PET-MAD-S 1.6 (machine-learned potential) predicts that Sc₂BiSe [No. 166] has a lowest optical phonon at the zone centre (negative if imaginary) of 113.0 cm⁻¹.
EAM (force field) predicts that CoAgCu₅ [No. 160] has a lowest optical phonon at the zone centre (negative if imaginary) of 32.74 cm⁻¹.
PET-OMat-S (machine-learned potential) predicts that MgRh₂Si [No. 63] has a lowest optical phonon at the zone centre (negative if imaginary) of 115.6 cm⁻¹.
DFT-PBEsol gives SrRuAlO6 [P312] a lowest optical phonon at the zone centre (negative if imaginary) of 117.9 cm⁻¹.
DFT-PBEsol predicts that MgZrRhZn [F-43m] has a lowest optical phonon at the zone centre (negative if imaginary) of 105.4 cm⁻¹.
DFT-PBEsol gives Sr6InAl [I4/mmm] a lowest optical phonon at the zone centre (negative if imaginary) of 52.32 cm⁻¹.
PET-OMat-S+D3(BJ) (machine-learned potential) gives BiSbSeTe₂ [No. 8] a lowest optical phonon at the zone centre (negative if imaginary) of 35.35 cm⁻¹.
DFT-r2SCAN gives FeCoNi [No. 62] a lowest optical phonon at the zone centre (negative if imaginary) of -134.1 cm⁻¹.
MACE-MPA-0 (machine-learned potential) gives TiCo₅ [No. 65] a lowest optical phonon at the zone centre (negative if imaginary) of 133.9 cm⁻¹.
PET-OMat-S (machine-learned potential) gives IrCo₂Pt [No. 166] a lowest optical phonon at the zone centre (negative if imaginary) of 61.14 cm⁻¹.
PET-OMAD-S+D3(BJ) (machine-learned potential) predicts that Ga₂TeSe [No. 12] has a lowest optical phonon at the zone centre (negative if imaginary) of 21.71 cm⁻¹.
DFT-r2SCAN predicts that Ca₃Pd₂Sn₃ [No. 12] has a lowest optical phonon at the zone centre (negative if imaginary) of 25.63 cm⁻¹.
DFT-PBEsol predicts that Ba₂FeBiO₆ [No. 225] (remark: not the ground state) has a lowest optical phonon at the zone centre (negative if imaginary) of 56.85 cm⁻¹.
SevenNet-l3i5 (machine-learned potential) gives KRhF6 [R-3m] a lowest optical phonon at the zone centre (negative if imaginary) of -41.62 cm⁻¹.
DFT-PBEsol predicts that Ti₂Fe₃Sb₂ [No. 160] has a lowest optical phonon at the zone centre (negative if imaginary) of 134.7 cm⁻¹.
PET-OMAD-S (machine-learned potential) predicts that MoRu₃Al₂ [No. 123] has a lowest optical phonon at the zone centre (negative if imaginary) of 121.5 cm⁻¹.